DFT results

Q: What does HSE06 give for CrAm2SbO7 (space group Imma)?
A: The sizes of the largest moments within atomic spheres (Am) is 5.36 μB and the sizes of the largest moments within atomic spheres (Cr) is 2.52 μB.

Task: estimate the HSE06 result for strontium silver fluoride (SrAgF4) (space group I4_1/a, no. 88).
Answer: sizes of the largest moments within atomic spheres (Ag) 0.61 μB

Task: estimate the HSE06 result for cesium sodium cadmium arsenide (Cs2NaCdAs2) (space group Ibam, no. 72).
Answer: sizes of the largest moments within atomic spheres (As) 0.27 μB

Q: What does HSE06 give for LiCoBO3 (space group P-1, no. 2)?
A: The sizes of the largest moments within atomic spheres (Co) is 2.54 μB.